Calculated properties

[DFT (r2SCAN)] interstitial O at the Σ3 (112)[1-10] symmetric tilt grain boundary in L12 Al3Sc, number of solute atoms per unit GB area = 0.61 nm⁻² (remark: not checked against measurements): segregation energy at the most favourable site relative to the corresponding bulk Al₃Sc site, negative if bound = -1.22 eV